* BeSnPAs (I212121, #24): DFT-PBEsol (remark: doubtful) total (electronic + ionic) dielectric constant 14.3
* wurtzite aluminum nitride, [0001], [11-20] shear strain component = +3.38%: DFT-r2SCAN total (electronic + ionic) dielectric constant 8.2 [measured: unstrained AlN (wurtzite, P63mc): static permittivity = 8.5 (300 K)]